DFT results

AlHfC2 [P4/mmm, No. 123] was studied in DFT-r2SCAN, where its electronic DOS in a window of about ±0.2 eV centered on the Fermi energy equals 0.581 states/eV per atom and its Fermi velocity averaged over the Fermi surface equals 4.599 10⁵ m/s.